Calculated properties

Crystal	Case	Theory	Remark	Infrared intensity (per cell, field normal to the surface) [km/mol]
α-cristobalite SiO2(101) with 4.9 single silanols per nm²	band of the rock of CH3 bonded to N (the 2nd highest in wavenumber of 3 such; 2 modes per cell) at the reacting site after the step O-SiMe3* + ZrCp(NMe2)3 → O-Zr(C5H5)(NMe2)2* + SiMe3(NMe2) (earlier: SiMe3(NMe2) binds at O-H and loses NMe2 as HNMe2), 1.6 nm² cell	rev-vdW-DF2	not checked against measurements; the product may have lower forms	10
otherwise H-covered Ge(110)	band of the rock of SiH3 bonded to Ge (2 modes per cell) at the reacting site before the step SiH3* → SiH* + H2(g) (at two bonded surface atoms (Ge-SiH3 and Ge-H)), 1.4 nm² cell	r2SCAN+rVV10	not checked against measurements	1.7
pristine Ru(0001)	band of the W-C stretch of C bonded to O, two Ru and W (mixed with the W-C stretch of C bonded to O and W; one mode per cell) at the reacting site after the step W(CO)5* → W(CO)4* + CO* (earlier: W(CO)6 dissociates at its bond to CO), cell area 1.0 nm²	rev-vdW-DF2	not checked against measurements; the product may have lower forms	1.6
bare amorphous InGaZnO4	band of the symmetric Zn-C stretch of CH3 bonded to two Zn (one mode per cell) at the reacting site after the step AlMe2* → AlMe* + Me* (earlier: AlMe3 monomer dissociates at its bond to Me), 1.2 nm² cell	rev-vdW-DF2	not checked against measurements; one small patch, and a learned potential made the glass; the product may have lower forms	2.9
hydroxylated α-Al2O3(0001) surface with 15.3 bridging OH groups per nm²	band of the skeletal bend at CH bonded to two C (mixed with the skeletal bend at C bonded to two C and Si; the 4th highest in wavenumber of 4 such; one mode per cell) at the reacting site after the step O-H* + SiPh(OMe)3 → O-SiPh(OMe)2* + MeOH, cell area 1.4 nm²	rev-vdW-DF2	not checked against measurements; the product may have lower forms	0.1
β-Si3N4(0001) with 6.0 NH2 and 6.0 NH per nm²	band of the antisymmetric N-H stretch of weakly hydrogen-bonded NH2 bonded to Si (3 modes per cell) at the reacting site before the step N-H* + Ru(EtCp)(dmpd) → N-Ru(EtCp)* + Hdmpd (dmpd = 2,4-dimethylpentadienyl), 1.5 nm² cell	PBEsol	not checked against measurements	23
Si(100)-(2×1), with one OH and one H on each dimer, and every OH on the same side of the row	band of the Mo-O stretch of O bonded to Mo and Si (mixed with the Si-O stretch of O bonded to Mo and Si; one mode per cell) at the reacting site before the step O-H* + O-MoO2Cl* → (O)2MoO2* + HCl (earlier: MoO2Cl2 binds at O-H and loses Cl as HCl), 1.2 nm² cell	rev-vdW-DF2	not checked against measurements	120
hydroxylated monoclinic HfO2(001), with 7.6 bridging OH per nm²	band of the antisymmetric Hf-O stretch of O bonded to two Hf and Mo (mixed with the skeletal bend at Mo bonded to Cl and five O; skeletal bend at Hf bonded to seven O; one mode per cell) at the reacting site after the step O-H* + MoO2Cl2 → O-MoO2Cl* + HCl, 1.1 nm² cell	PBEsol	not checked against measurements; the product may have lower forms; less sure, as it couples to atoms that were held	53